Calculated properties

| crystal | case | functional | remark | result |
|---|---|---|---|---|
| Si(111)–OH (one OH per topmost Si) after F substitution at 0.9 sites per nm² | lateral cell area of 1.15 nm² | r2SCAN+rVV10 | from a provisional projection | initial-state average ICOHP of the back bonds to Si left unbroken, for surface Si that gains 1 added F neighbors -5.62 eV; mean ICOHP of the intact Si–Si back bonds after modification, for surface Si bonded to 1 added F -5.70 eV |
| a rearranged form of bare C54-TiSi2(001), after adsorbing 7.7 F per nm² | 1.57 nm² cell | r2SCAN+rVV10 | a rebuilt layer, which a real surface needn't reach; from a provisional projection | initial-state average ICOHP of the back bonds to Si left unbroken, for surface Si that gains 3 added F neighbors -4.99 eV; mean ICOHP of the intact Si–Si back bonds after modification, for surface Si bonded to 3 added F -6.29 eV |